DFT results

DFT-r2SCAN run on orthorhombic LiNdP4N8 (Pnma) (remark: 4f levels left out) finished: calculated minimum direct energy gap = 4.03 eV
r²SCAN+rVV10 run on monoclinic KLiWS4 (P21/m) finished: calculated minimum direct energy gap = 1.92 eV, calculated band gap in the presence of spin-orbit coupling = 1.82 eV